Computed values

r²SCAN+rVV10 gives a Si dangling bond (backed by three Si, a centre of the Pb family) near the interface of SiO2 on Si0.75Ge0.25(110) strained to the silicon lattice (0.9 Å into the Si0.75Ge0.25 from interface 1, total charge 0, reaction: Si• + H2 → Si-H + H) (remark: one path at one site in one model; the released atom ends up bonded, not free; the reactants have a lower arrangement; the same calculation in HSE06 missed its lab check) a forward barrier of 0.82 eV.

r2SCAN gives the Σ3 (22-1)/(001) asymmetric tilt boundary with a [1-10] tilt axis in diamond-structured Si a radius of the largest interstitial hole, to the nearest nucleus of 2.93 Å.

r2SCAN gives wurtzite-structure AlN with 16.7% of its cation sites occupied by Sc ((0001) film at -3% biaxial strain, one quasi-random Al40Sc8N48 cell, single domain) (remark: not checked against measurements) an elastic constant C11 of 393 GPa, an elastic constant C12 of 177 GPa, an elastic constant C13 of 130 GPa, an elastic constant C33 of 371 GPa and an elastic constant C44 of 92 GPa.

r2SCAN predicts that an O atom (bonded to 3 Ga; 3.43 Å from the defect) at an O vacancy (charge +2; the missing O was bonded to 3 Ga; nearest metals Ga at 2.1 Å, Ga at 2.6 Å, Ga at 2.7 Å, Ga at 3.1 Å and Ga at 3.4 Å) in amorphous indium gallium oxide with an atomic In:Ga ratio of 1:5 (remark: such values missed their lab check; a learned potential made the glass; includes a lasting rearrangement of the glass; the sign means little, as η is near 1) has a quadrupole coupling C_Q of ¹⁷O of -3.77 MHz and a field-gradient asymmetry η of 1.

r²SCAN+rVV10 gives a surface N atom (bonded to 5 Ti, and to Zr of the adsorbate; 0.1 Å above the adsorbate-free surface's top heavy atom) beside intact adsorbed ZrCl4 on clean TiN(100) (coverage 0.86 per nm²) a shortest bond length N-Ti of 2.07 Å, a longest bond length N-Ti of 2.21 Å and a bond length N-Zr (to the adsorbate) of 2.07 Å.

rev-vdW-DF2 gives MoOCl adspecies on the Si termination of tetragonal MoSi2(112) a shortest bond from adsorbate Mo to surface Si of 2.51 Å, a shortest bond from adsorbate Mo to surface Mo of 3.20 Å, a shortest bond from adsorbate O to surface Si of 1.67 Å, a Mo-Cl bond length within the adsorbate of 2.31 Å and a Mo-O bond length within the adsorbate of 1.96 Å.

LAK on r²SCAN geometries predicts that an O atom (bonded to 1 Ga and 2 Zn; 3.39 Å from the defect) at interstitial H (charge +1; as a hydroxyl; nearest metals Ga at 2.3 Å, Zn at 2.4 Å, Zn at 2.5 Å, Ga at 2.6 Å and Zn at 3.2 Å) in a-InGaZnO4 obtained at a quenching rate of 3 K ps⁻¹ (remark: such values missed their lab check; a learned potential made the glass) has a quadrupole coupling C_Q of ¹⁷O of 3.55 MHz.

r²SCAN+rVV10 gives a Ta atom (bonded to 5 N) of intact adsorbed Ta(NMe2)5 on Ru(0001) slab with an ordered (2×2) overlayer of O adatoms in threefold hcp positions (¼ monolayer) (coverage 0.99 per nm²) a shortest bond length Ta-N of 1.98 Å, a longest bond length Ta-N of 2.06 Å and a height above the adsorbate-free surface's top heavy atom of 3.3 Å.

B2GP-PLYP-D3(BJ)//ωB97X-D3(BJ) predicts that gaseous NbS⁻ (triplet, anion of: niobium monosulfide) (remark: a ground state's spin is unsure) has an electronic energy of the quintet relative to the triplet of 0.29 eV.

HSE06 gives iron at the zirconium position (Fe_Zr) in monoclinic ZrO2 (charge 0, spin 2, about C1 symmetry, nucleus: Fe with 6 O at 1.82 to 2.31 Å, part of the defect and with the most spin) (remark: the ground state is unsure) a net spin on the atom (in its Voronoi cell) of 3.736 electrons, a net s spin on the atom (in its PAW sphere) of 0.022 electrons, a net p spin on the atom (in its PAW sphere) of 0.034 electrons and a net d spin on the atom (in its PAW sphere) of 3.644 electrons.

r²SCAN on HSE06 geometries predicts that manganese at the hafnium position (Mn_Hf) in baddeleyite-type HfO2 (charge +2, spin 5/2, about C1 symmetry, nucleus: O with 3 Hf at 2.05 to 2.12 Å, 5.23 Å from the atom with the most spin) has a quadrupole coupling eQVzz/h of ¹⁷O of -1.07 MHz and a net spin on the atom (in its Voronoi cell) of 0.109 electrons.

r²SCAN+rVV10 predicts that the band of the bend of CH bonded to two C (mixed with the bend of OH bonded to two Al and Hf; the 5th highest in wavenumber of 7 such; one mode per cell) at the reacting site after the step O-H* + Hf(MeCp)2Me(OMe) → O-Hf(MeCp)2(OMe)* + CH4 on hydroxylated α-Al2O3(0001), with 15.3 bridging OH per nm² (1.4 nm² cell) (remark: such values missed their lab check in r2SCAN+rVV10; the product may have lower forms) has a harmonic wavenumber of 887 cm-1.